Simulation summary

At the mBJ level, ScIn2YN4 (C2/m) (remark: doubtful) shows a hole mass (harmonic mean over directions) of 0.504 m_e.
According to r²SCAN+rVV10, NiSe6I2 (P-1) (remark: doubtful) has a hole mass (harmonic mean over directions) of 1.214 m_e.
According to r2SCAN, In2Ga5P3As4 (R3m) has a hole mass (harmonic mean over directions) of 0.146 m_e.
At the r²SCAN+rVV10 level, CsRb2MnO4 (I-4) (remark: doubtful) shows a hole mass (harmonic mean over directions) of 5.796 m_e.
At the r²SCAN+SOC level, Cu2ScInS3Te (P1) shows a hole mass (harmonic mean over directions) of 0.539 m_e.
At the TM level, Mg4CdS5 (R3m) shows a hole mass (harmonic mean over directions) of 0.654 m_e.
According to LDA, CsRb3Tl2Ag2Te4 (Pm) has a hole mass (harmonic mean over directions) of 1.485 m_e.
At the LDA level, NaAg2TlCl6 (R3) (remark: doubtful) shows a hole mass (harmonic mean over directions) of 1.532 m_e.
At the r2SCAN level, CdAsO2Cl (P2_1/m) shows a hole mass (harmonic mean over directions) of 1.491 m_e.
According to PBEsol, PbCdSnS3 (P3m1) has a hole mass (harmonic mean over directions) of 0.436 m_e.
According to r²SCAN+D3(BJ), Sr2MgB2S6 (C2/m) has a hole mass (harmonic mean over directions) of 0.680 m_e.
According to r²SCAN+D3(BJ), AsBi3P2 (Cm) (remark: doubtful) has a hole mass (harmonic mean over directions) of 0.348 m_e.
At the vdW-DF-cx level, GeSnTeSe (Cm) shows a hole mass (harmonic mean over directions) of 0.171 m_e.
At the r²SCAN+SOC level, In2GaTeSe2 (P3m1) (remark: doubtful: the gap is so narrow that the bands may be inverted) shows a hole mass (harmonic mean over directions) of 0.259 m_e.
According to TASK, BaCa8As2P4 (P1) has a hole mass (harmonic mean over directions) of 0.906 m_e.
At the PBEsol+D3(BJ) level, Rb4HClBr2 (P2/m) (remark: doubtful) shows a hole mass (harmonic mean over directions) of 4.235 m_e.
At the PBEsol+D3(BJ) level, Li2MgCl2Br2 (Cmmm) (remark: doubtful) shows a hole mass (harmonic mean over directions) of 0.768 m_e.
At the LDA level, MgPb2ZnSe4 (P-42m) shows a hole mass (harmonic mean over directions) of 0.462 m_e.
According to SCAN+rVV10, Ba2ScAlO5 (Imma) (remark: doubtful) has a hole mass (harmonic mean over directions) of 0.914 m_e.
According to optB88-vdW, AlNbO4 (F-43m) (remark: doubtful) has a hole mass (harmonic mean over directions) of 2.381 m_e.
According to PBEsol+U, Pb4ZnS5 (I-4m2) has a hole mass (harmonic mean over directions) of 0.646 m_e.
At the r2SCAN level, CuAg2VTe4 (P-42m) shows a hole mass (harmonic mean over directions) of 0.585 m_e, a shear modulus (Hill average) of 11.30 GPa, a Young's modulus (Hill average) of 29.25 GPa, a highest zone-centre vibration of the computed cell of 276.4 cm⁻¹, a Poisson's ratio (Hill average) of 0.294 and a longitudinal speed of sound in a polycrystal of 2.589 km/s.
At the SCAN level, CsMg2Cd2As3 (P4mm) shows a hole mass (harmonic mean over directions) of 0.402 m_e.
At the r2SCAN level, CsRbBr2F2 (I4mm) (remark: doubtful) shows a hole mass (harmonic mean over directions) of 2.533 m_e.